RbGaCl4 in Pnma | HSE | computed band gap 6.06 eV
C10H8N2O in P-1 | r2SCAN+rVV10 shifted to the HSE06 gap | refractive index n (λ → ∞) 1.86 | electronic dielectric constant 3.48 | real part of the complex refractive index at 589 nm 1.98 | double refraction at long wavelengths 0.635 | birefringence value (Δn) at λ = 589 nm 0.852 | lowest photon energy with direct absorption coefficient α_dir ≥ 1 μm⁻¹ 3.25 eV
Li6CuF8 in I4/mmm | HSE | computed smallest valence-to-conduction band separation at the same k-point 4.36 eV
La2Rh3PdSn2 in P3m1 | r²SCAN | mean Bader basin volume V_Bader of La 21.4 Å³ | mean Bader basin volume V_Bader of Rh 21.3 Å³ | mean Bader basin volume V_Bader of Pd 21.1 Å³ | mean Bader basin volume V_Bader of Sn 21.8 Å³
Ba2Pt6GaSb in C2/m | r²SCAN | ε1 at 633 nm 2.1 | Im(ε) at 633 nm 20
ordered Cs0.5Na0.5C in Pbcm | r²SCAN | electron effective mass for density of states calculations 1.7 mₑ | effective DOS Nc (T = 300 K) 5.5e+19 cm^-3 | energy offset of the second conduction band from the first 0.18 eV | effective mass of holes 6.7 mₑ | density-of-states mass md* for holes 11 mₑ | valence band effective density of states Nv at 300 K 8.6e+20 cm^-3
C10H14O5 in P-1 | r2SCAN + spin-orbit coupling | valence-band spin-splitting energy 0.00 meV | spin-splitting parameter α of the valence band 0.00 eV Å | conduction band spin-splitting energy 0.00 meV | conduction-band spin-splitting constant α 0.00 eV Å
Ca3Zn2Sn in Cmmm | r²SCAN | reflectance (λ = 450 nm) 51 % | reflectance (λ = 550 nm) 59 % | reflectance (λ = 633 nm) 61 % | reflectance (λ = 650 nm) 61 %
Sc6CO5 in C2/m | r²SCAN | closest Sc–C contact distance 2.19 Å | closest Sc–O contact distance 2.24 Å
Cs2Sn2Te2Se in C2/m | r2SCAN+rVV10 | E above hull 39 meV/atom | atomization energy per atom 3.13 eV atom⁻¹ | crystal density 5.05 g/cm³ | energy of formation including the spin-orbit interaction -0.810 eV atom⁻¹
KNpGeBr6 in P-31c | r2SCAN+U | Np magnetic moment 3.78 μB
Pd2PtCu4 in Immm | r²SCAN | mean imaginary part of the interband dielectric function from 800 to 2500 nm 41
K3NdTb2S6 in C2/m | HSE (remark: 4f levels left out) | computed band gap 3.17 eV
Ti3Co2In in P4/mmm | r²SCAN | relative change in magnetic moment per unit volumetric strain, (dM/M)/(dV/V) 1.63 | bulk modulus B 130 GPa
NaRhSeS in R3m | r2SCAN shifted to the HSE06 gap | refractive index n (λ → ∞) 3.08 | electronic dielectric constant 9.50 | real part of the complex refractive index at 589 nm 3.98 | double refraction at long wavelengths 0.511 | birefringence value (Δn) at λ = 589 nm 0.693 | lowest photon energy with direct absorption coefficient α_dir ≥ 1 μm⁻¹ 1.96 eV
Rb2NaIn3Br6 in C2/m | r2SCAN+rVV10 | electron effective mass for density of states calculations 0.47 mₑ | effective DOS Nc (T = 300 K) 8e+18 cm^-3 | energy offset of the second conduction band from the first 0.89 eV | effective mass of holes 3.3 mₑ | density-of-states mass md* for holes 5.4 mₑ | valence band effective density of states Nv at 300 K 3.2e+20 cm^-3